{"formula": "AlP (space group F-43m) doped with 3.8×10²⁰ cm⁻³ Ge occupying 1.56% of the P sublattice", "case": "regular array of uncharged dopant atoms, r2SCAN-optimized cell of the undoped host, site point group 3m, spin-orbit effects omitted", "xc": "TASK on r2SCAN geometries", "remark": "not checked against measurements; another form is close in energy, and other methods may prefer it; one dopant per cell can't show mixed charge states", "host-band free-carrier density normalised to the dopant density": 0.00}
{"formula": "amorphous indium gallium zinc oxide with an atomic ratio of In:Ga:Zn = 3:1:1", "case": "Zn atom (bonded to 4 O at 1.95 to 2.07 Å), pristine, quenched model 5", "xc": "r²SCAN", "remark": "such values missed their lab check; a learned potential made the glass; the sign means little, as η is near 1", "⁶⁷Zn C_Q [MHz]": -17.3, "EFG tensor asymmetry": 0.97}